DFT results

Rh2O3(II)-type aluminium oxide
functional: r²SCAN
second-order elastic constant C44: 138 GPa
second-order elastic constant C55: 161 GPa
second-order elastic constant C66: 185 GPa

NbMoSi (Pnma, orthorhombic)
functional: r²SCAN
formation energy: -0.53 eV atom⁻¹

TlPu(AsO4)2 (C2/m)
functional: r2SCAN+U
formation energy: -1.80 eV atom⁻¹

chromic phosphate (CrPO4) (Pnma, orthorhombic)
functional: HSE06
calculated direct band gap: 4.46 eV

BaSrHfO4 (I4mm, tetragonal)
functional: r²SCAN
energy above the convex hull: 43 meV per atom
atomization energy per atom: 6.50 eV atom⁻¹
ρ_calc: 6.94 g/cm³
formation energy E_f calculated with spin–orbit coupling (SOC): -3.416 eV atom⁻¹

K4AuHCl2 (P2/m, monoclinic)
functional: r2SCAN+rVV10
energy separation between the two highest valence bands: 0.51 eV

MgPd6In3 (P21/m, monoclinic)
functional: r²SCAN
formation energy: -0.58 eV atom⁻¹

Y3ZrIn4 (P4/mmm)
functional: r²SCAN
magnetic moment: 0.10 μ_B/atom

Hf2TiNbO (P4/mmm, tetragonal)
functional: r²SCAN
mean Bader atomic volume of hafnium: 17.3 Å3
mean Bader atomic volume of titanium: 13.0 Å3
mean Bader atomic volume of niobium: 25.0 Å3
mean Bader atomic volume of oxygen: 9.7 Å3

Sc3AgC (I4/mcm, tetragonal)
functional: r²SCAN
calculated energy gap: 0.00 eV

CaScHf2N4 (Imma, orthorhombic)
functional: r²SCAN
λ at the reflectance dip: 630 nm
R at the reflectance dip: 2 %

LaMg4Rh2 (P42/mnm, tetragonal)
functional: r²SCAN
unscreened free-electron (Drude) plasma energy: 3.81 eV
unscreened plasma energy (minimum over polarisation directions): 3.58 eV
lowest plasmon energy ħω_pl: 11.07 eV
plasmonic quality factor −ε1/ε2 at 633 nm: 0.52
solar-weighted absorptance of an optically thick sample: 34 %
visible light transmittance of a 10 nm film: 26 %

Ca3CuIn3Sn2 (P-62m)
functional: r²SCAN
Fermi-level DOS including spin-orbit effects: 0.23 per eV per atom

Tb4Sb3 (I-43d, cubic)
functional: r2SCAN+rVV10
plasma frequency: 2.42 eV
RMS Fermi velocity: 2.58 ×10⁵ m/s
ρ0 × λ: 22.8 ×10⁻¹⁶ Ω m²

Cs2LiAmBr6 (Fm-3m, cubic)
functional: r2SCAN+rVV10
conduction-band effective mass: 4.30 mₑ

TlRe3S4Cl2 (P-1, triclinic)
functional: r2SCAN+rVV10 shifted to the HSE06 gap
calculated onset–gap separation (E_onset − E_gap): 0.27 eV
absorption threshold for vertical transitions at α = 10 μm⁻¹: 2.98 eV
coefficient of direct absorption for 589 nm light: 0.00 per μm
photovoltaic efficiency limit of a 0.5 μm film from direct optical transitions: 8.0 %